Simulation summary

Crystal, Case, Theory, "dTS(Rh-C), breaking bond [Å]", Magnitude of the TS imaginary frequency with the slab atoms held fixed [cm⁻¹], net Bader charge on the adsorbate in the activated complex [e], ZPVE correction to the forward barrier height [eV]
ligand-loss step (cyclo[C(CHCH3)CHCHCHCH])Rh(COD)(ad) → cyclo[C(CHCH3)CHCHCHCH](ad) + Rh(COD)(ad) on the (111) facet of Rh, "cod: 1,5-cyclooctadiene", rev-vdW-DF2, 2.34, 152, -0.03, -0.04